First-principles data

1. hafnium tin oxide HfSn<sub>2</sub>O<sub>6</sub> [P4<sub>2</sub>/mnm]: G₀W₀@r2SCAN, before the exciton calculated G0W0 band gap without excitonic effects 4.65 eV
2. Al<sub>2</sub>Ge<sub>5</sub>O<sub>13</sub> [P-1]: G₀W₀@r2SCAN, before the exciton calculated G0W0 band gap without excitonic effects 5.72 eV
3. MgGa<sub>2</sub>SiP<sub>4</sub> [I-4]: G₀W₀@r2SCAN, before the exciton calculated G0W0 band gap without excitonic effects 2.27 eV
4. LaRhO3 [Pnma]: G₀W₀@r2SCAN, before the exciton calculated G0W0 band gap without excitonic effects 1.64 eV
5. Ge<sub>11</sub>Se<sub>20</sub>F<sub>4</sub> [P-4]: G₀W₀@r2SCAN, before the exciton calculated G0W0 band gap without excitonic effects 2.93 eV
6. phenacite-type Li<sub>2</sub>WO<sub>4</sub>: G₀W₀@r2SCAN, before the exciton calculated G0W0 band gap without excitonic effects 8.13 eV
7. BSe [P63mc]: G₀W₀@r2SCAN, before the exciton calculated G0W0 band gap without excitonic effects 2.92 eV
8. zinc tin phosphide ZnSnP<sub>2</sub> [P-4m2]: G₀W₀@r2SCAN, before the exciton calculated G0W0 band gap without excitonic effects 1.38 eV
9. BaLaMgSbO<sub>6</sub> [Pc]: G₀W₀@r2SCAN, before the exciton calculated G0W0 band gap without excitonic effects 5.94 eV
10. Ba<sub>2</sub>Sr<sub>4</sub>Hf<sub>3</sub>O<sub>10</sub>S<sub>2</sub> [Cmce]: G₀W₀@r2SCAN, before the exciton calculated G0W0 band gap without excitonic effects 4.94 eV
11. titanium vanadium molybdenum oxide TiV<sub>2</sub>MoO<sub>10</sub> [Pc]: G₀W₀@r2SCAN, before the exciton calculated G0W0 band gap without excitonic effects 3.52 eV
12. gallium aluminum oxide Ga<sub>2</sub>Al<sub>4</sub>O<sub>9</sub> [C2/m]: G₀W₀@r2SCAN, before the exciton calculated G0W0 band gap without excitonic effects 6.81 eV
13. lithium magnesium bromide Li<sub>2</sub>MgBr<sub>4</sub> [Fmmm]: G₀W₀@r2SCAN, before the exciton calculated G0W0 band gap without excitonic effects 6.71 eV
14. AlSi<sub>2</sub>B<sub>4</sub>O<sub>5</sub>N<sub>4</sub>(OH) [P-1]: G₀W₀@r2SCAN, before the exciton calculated G0W0 band gap without excitonic effects 6.26 eV
15. zinc molybdenum oxide Zn<sub>2</sub>Mo<sub>3</sub>O<sub>8</sub> [P6<sub>3</sub>mc]: G₀W₀@r2SCAN, before the exciton calculated G0W0 band gap without excitonic effects 2.93 eV
16. calcium tantalum oxide Ca<sub>4</sub>Ta<sub>2</sub>O<sub>9</sub> [P-3c1]: G₀W₀@r2SCAN, before the exciton calculated G0W0 band gap without excitonic effects 7.04 eV
17. zirconium oxide ZrO<sub>2</sub> [P-3m1]: G₀W₀@r2SCAN, before the exciton calculated G0W0 band gap without excitonic effects 6.03 eV
18. francium rubidium sulfide FrRbS [P-62m]: G₀W₀@r2SCAN, before the exciton calculated G0W0 band gap without excitonic effects 3.25 eV
19. calcium aluminum thorium oxide CaAl<sub>2</sub>ThO<sub>6</sub> [Pmma]: G₀W₀@r2SCAN, before the exciton calculated G0W0 band gap without excitonic effects 6.98 eV
20. SrCa<sub>2</sub>(O<sub>2</sub>)<sub>3</sub> [C2/c]: G₀W₀@r2SCAN, before the exciton calculated G0W0 band gap without excitonic effects 6.28 eV
21. titanium tin oxide Ti<sub>2</sub>SnO<sub>6</sub> [C2/c]: G₀W₀@r2SCAN, before the exciton calculated G0W0 band gap without excitonic effects 4.41 eV
22. LiN<sub>3</sub>O<sub>4</sub>·2H<sub>2</sub>O [C2/c]: G₀W₀@r2SCAN, before the exciton calculated G0W0 band gap without excitonic effects 6.65 eV
23. Ca<sub>10</sub>Al<sub>3</sub>Ti<sub>4</sub>Ta<sub>3</sub>Si<sub>10</sub>O<sub>50</sub> [P-1]: G₀W₀@r2SCAN, before the exciton calculated G0W0 band gap without excitonic effects 5.56 eV
24. CaIn2Se4 [R-3m]: G₀W₀@r2SCAN, before the exciton calculated G0W0 band gap without excitonic effects 1.42 eV
25. rock-salt BeO: G₀W₀@r2SCAN, before the exciton calculated G0W0 band gap without excitonic effects 11.72 eV
26. DyOCl [P4/nmm]: G₀W₀@r2SCAN, before the exciton (remark: 4f levels left out) calculated G0W0 band gap without excitonic effects 7.23 eV
27. sodium strontium oxide Na<sub>2</sub>Sr<sub>7</sub>O<sub>8</sub> [P-3m1]: G₀W₀@r2SCAN, before the exciton calculated G0W0 band gap without excitonic effects 5.71 eV
28. Rb<sub>4</sub>Y<sub>2</sub>CdHfO<sub>8</sub> [Cmce]: G₀W₀@r2SCAN, before the exciton calculated G0W0 band gap without excitonic effects 4.99 eV
29. HfV2MoO10 [Pc]: G₀W₀@r2SCAN, before the exciton calculated G0W0 band gap without excitonic effects 3.87 eV
30. Li2BaSnS4 [I-42m]: G₀W₀@r2SCAN, before the exciton calculated G0W0 band gap without excitonic effects 4.33 eV
31. rock-salt SrO: G₀W₀@r2SCAN, before the exciton calculated G0W0 band gap without excitonic effects 5.62 eV
32. inverse spinel Cd<sub>2</sub>SnO<sub>4</sub> [Imma]: G₀W₀@r2SCAN, before the exciton calculated G0W0 band gap without excitonic effects 2.04 eV